Computed values

CHGNet 0.3.0 (machine-learned potential) run on Li2MnO2F [Cc, no. 9], (001)-plane biaxial strain: +1% finished: total energy per atom referenced to zero strain = 0.752 meV per atom, mean in-plane stress (negative in compression) = 1.287 GPa
DFT-r2SCAN run on SnPb3Te4 [Pm-3m, no. 221] finished: Poisson's ratio (Hill) = 0.241, longitudinal wave velocity of the polycrystalline aggregate = 3.229 km/s, S-wave velocity of the polycrystalline material = 1.886 km/s, θD^el = 191.7 K
DFT-PBEsol run on Ta2O5 [Cmmm, no. 65], (100)-plane biaxial strain: +1% finished: d_max from Ta to its first coordination shell = 2.212 Å, out-of-plane strain normal to (100) = -0.690 %
DFT-PBE run on ReMoO6 [P4mm, no. 99] finished: E_f = -1.79 eV/atom